Simulation summary

When CaZn2 (P6/mmm) is calculated with PBE, the average volume per atom is 22.0 Å³ per atom.